At the HSE06 hybrid DFT level, Ba2 Cd1 O6 Se1 (No. 225) shows a computed lowest direct bandgap of 1.65 eV and a computed E<sub>g</sub>^SOC of 1.65 eV.